Within r2SCAN, Al–vacancy pair on the Re sublattice in ReAl6 [Cmcm, no. 63] (remark: not checked against measurements) is found to have an E_b for Re vacancy and Al on Re's site (energy cost of separating the pair) of 0.07 eV.
Si-C bond breaking by OH⁻ in the water-solvated SiF3-CH3 cluster model of a low-permittivity organosilicate (1 further explicit water, etchant at 1 mol/L, associative path) was studied in r2SCAN-D4/SMD//B3LYP-D4 (remark: this method missed its lab check; the change with temperature is unreliable; with so few waters the separated reactants lie too high, so the etchant seems too reactive), where its log₁₀(k_TST/s⁻¹) per bond (80 °C, [etchant] = 1 M) equals -6.6.
Within r2SCAN, wurtzite AlN with Mg on 25% of the cation sites and Zr on 25% of the cation sites, with the dopants filling adjacent basal planes in turn (stress-free, Al24Mg12Zr12N48 cell, single domain) (remark: not checked against measurements) is found to have an elastic tensor component C11 of 269 GPa, an elastic tensor component C12 of 108 GPa, an elastic tensor component C13 of 115 GPa, an elastic tensor component C33 of 236 GPa and an elastic tensor component C44 of 61 GPa.
Within r2SCAN+rVV10, Ta_4 cluster on 1L-WSe2 (minimum-energy configuration found, non-reacted with the surface) (remark: this method missed its lab check; rests on an intact structure that is metastable against reacting with the surface) is found to have an energy gain per atom on clustering of isolated adatoms (positive if clustering is favorable) of 2.76 eV, an E_(N−1) + E_1 − E_N (adsorbed clusters and isolated adatom) of 4.27 eV and an E_2 + E_2 − E_N (adsorbed clusters, N the total number of atoms) of 6.01 eV.
gallium-doped wurtzite Al0.67Sc0.33N (16.7% of cation sites) ((0001)-oriented film at -2% epitaxial strain, biaxial, one Al24Sc16Ga8N48 special quasirandom structure, uniform switching through the hexagonal layered (h-BN-type) phase) was studied in r2SCAN+rVV10 (remark: not checked against measurements), where its barrier height for polarization switching equals 410.9 meV per formula unit and its total energy change on polarization reversal with the dopant configuration frozen equals 1.4 meV per formula unit.
Within r2SCAN with semicore states, an O atom (bonded to 4 In at 2.13 to 2.35 Å) in a-InGaZnO (In:Ga:Zn = 3:1:1) (quenched, defect-free, sample ID 3) (remark: such values missed their lab check; a learned potential made the glass) is found to have an electric quadrupole coupling constant C_Q of the O-17 nucleus of 1.11 MHz.
A Si dopant on a Hf site in HfO2 (hafnium dioxide) [Pca21, no. 29] (charge +1, spin 1/2, about C1 symmetry, nucleus: Si with 6 O at 1.78 to 1.87 Å, part of the defect, 1.78 Å from the atom with the most spin) was studied in r2SCAN on HSE06 geometries (remark: the electron may be partly the host's own; the isotropic part lacks core polarization), where its isotropic hyperfine constant a(²⁹Si) equals 29.9 MHz and its anisotropic part b of the silicon-29 hyperfine interaction (where A∥ = a + 2b) equals -0.43 MHz.
a short-circuited W(110)/HfO2(001)/W(110) capacitor with a polar Pca2_1 film (6 cation layers thick, bcc W strained to match the film, single domain with abrupt interfaces, polarization relative to cubic fluorite) was studied in r2SCAN+rVV10 (remark: this method missed its lab check; the film is so thin that its interfaces distort its middle; includes any change in the interface's bonding), where its change in electron Schottky barrier height on polarization reversal (P away from minus toward the electrode) equals -0.26 eV, its n-type Schottky barrier shift for P away from the electrode relative to P toward it, rescaled to a thick ferroelectric layer equals -0.24 eV and its effective screening length λ_eff equals -0.019 Å.